[DFT (r2SCAN)] tetragonal SrGe2P2 (#105): average volume of strontium atoms by Bader partitioning = 20.3 Å³, average volume of germanium atoms by Bader partitioning = 19.5 Å³, average volume of phosphorus atoms by Bader partitioning = 29.3 Å³